{"compound": "trigonal Ga4N2AsSb", "space_group": "P3m1", "method": "MACE-MPA-0 (machine-learned potential)", "average volume per atom [Å³/atom]": 18.2}